F in an interstitial site of the (101) symmetric tilt grain boundary about [010] in θ-CuAl2, 0.92 nm² per solute atom by PBEsol (remark: not checked against measurements; a lower structure of the clean boundary exists) → Rice-Wang change in the work of separation per solute atom (negative if embrittling) (solute at its most stable site on either fracture surface) -0.86 eV
MIM capacitor stack with an amorphous HfO2 dielectric, TaN(001) electrodes and 4.8 added O atoms per nm², interface number 1 by r2SCAN (remark: one small model of the interface; the same calculation in HSE06 failed its lab check on electron barriers) → hole barrier from the Fermi level to the oxide's VBM 3.12 eV
InGaZnO4 (amorphous), O atom (bonded to 1 In and 2 Zn; 3.62 Å from the defect) at interstitial H (charge +1; as a hydroxyl; nearest metals Zn at 2.5 Å, Ga at 2.5 Å, In at 2.6 Å, Zn at 2.6 Å and In at 2.9 Å) by LAK on r²SCAN geometries (remark: such values missed their lab check; a learned potential made the glass; includes a lasting rearrangement of the glass) → quadrupole coupling C_Q of ¹⁷O 5.94 MHz
monoclinic hafnium dioxide, Hf-site As (As_Hf), total magnetic moment 0 μB for q = -3 and 1 μB for q = -4 by DD-r²SCAN (remark: one charge is never the lowest (negative U); the same atoms are lower as another defect; a lower electronic state was found; it has rearranged away from the named sites; from an extrapolated curve; such values missed their lab check) → relaxation energy (charge -4, from the geometry of charge -3) 3.76 eV
a-InGaZnO (In:Ga:Zn = 1:4:1), Ga atom (neighbours O at 1.83, 1.88, 1.89 and 1.96 Å; nearest metal Ga at 2.94 Å; 1.82 Å from the defect) at an O vacancy (charge +1; the missing O was bonded to 1 In and 2 Ga; nearest metals Ga at 1.8 Å, Ga at 1.9 Å, In at 2.2 Å, Ga at 3.0 Å and Ga at 3.2 Å) by LAK on r²SCAN geometries (remark: a learned potential made the glass; this form is never the stable one in HSE06) → net s spin on the atom (in its PAW sphere) 0.014 electrons, net p spin on the atom (in its PAW sphere) 0.019 electrons, net d spin on the atom (in its PAW sphere) 0.011 electrons
amorphous In-Ga-Zn oxide (In:Ga:Zn = 1:3:6), In atom (bonded to 6 O; 2.63 Å from the defect) at interstitial H (charge +1; as a hydroxyl; nearest metals Zn at 2.5 Å, Zn at 2.5 Å, Zn at 2.5 Å, In at 2.6 Å and Zn at 3.1 Å) by LAK on r²SCAN geometries (remark: such values missed their lab check, which had only other elements; a learned potential made the glass) → quadrupole coupling C_Q of ¹¹⁵In -184 MHz
the aqueous cleavage of the Si-O bond of Si(OH)2F-OSi(OH)3 (a cluster model of SiO2) by HF with acetic acid, 3 further explicit waters, etchant at 1 mol/L, its parts already together, associative path by PBE0-D3(BJ)/SMD//B3LYP-D4 (remark: this method missed its lab check) → Gibbs energy barrier at 25 °C (largest rise from the reactants or any minimum reached first) 38.5 kJ/mol, log10 of the Eyring rate per bond in s⁻¹ (25 °C, 1 mol/L of preassociated etchant) 6.1
interstitial O in amorphous In-Ga-Zn oxide (In:Ga:Zn = 1:1:2), at a site where it rests at charge 0 as a peroxide ion, with O bonded to Ga at 2.13 Å, Zn at 2.16 Å, In at 2.22 Å, and O bonded to Ga at 1.91 Å, Zn at 2.10 Å, Zn at 2.11 Å by HISS (remark: a learned potential made the glass; not checked against measurements, and a related check on crystals missed; a single hole may be bound too weakly; one site in one model; includes a lasting rearrangement of the glass) → transition level below conduction band (-1/-2) 1.69 eV, transition level above valence band (-1/-2) 1.64 eV